a free-standing (110) film of 10 cation layers cut from polar orthorhombic (Pca21) HfO2, polar axis c, bare
functional: one-shot HSE06 on r2SCAN+rVV10 orbitals and geometries
remark: not checked against measurements; the k-mesh can miss a band edge
ionization energy averaged over both surfaces: 6.60 eV
χ (mean of both faces): 1.38 eV
calculated band gap (counting any surface states): 5.22 eV

freestanding Hf0.5Zr0.5O2 membrane with (210) faces and 12 cation layers, derived from the antipolar orthorhombic Pbca polymorph, indexing cell: 10.0 × 5.2 × 5.1 Å, cation order: alternating Hf/Zr planes, adsorbates: none
functional: one-shot HSE06 on r2SCAN+rVV10 orbitals and geometries
remark: not checked against measurements; the k-mesh can miss a band edge
ionization energy of the surface with the higher vacuum level: 6.63 eV
ionization potential (IP) at the face with the lower vacuum level: 6.45 eV
electron affinity of the surface with the higher vacuum level: 1.52 eV
electron affinity Eea of the termination with the lower vacuum energy: 1.34 eV
calculated band gap (counting any surface states): 5.11 eV

freestanding ZrO2 membrane with (100) faces and 2 cation layers, derived from the polar oIII polymorph (Pca2_1), polar axis along c, 2 H2O adsorbed on each surface per 26 Å² cell
functional: r2SCAN+rVV10
remark: not checked against measurements; sensitive to the arrangement of H; the k-mesh can miss a band edge
ionization energy averaged over both surfaces: 6.44 eV
χ (mean of both faces): 1.66 eV
calculated band gap (counting any surface states): 4.77 eV